DFT results

According to r²SCAN, 4H-ZnS in P63mc, no. 186 (initial space group P63mc, form 2) (remark: doubtful: it includes the strain energy of another functional's geometry) has a ΔE relative to P63mc (form 1) of 0.37 meV/atom.

At the PBEsol level, 2H-SiC in P63mc, no. 186 (input structure: wurtzite (B4)) shows a ΔE relative to P63mc (form 1) of 3.89 meV/atom.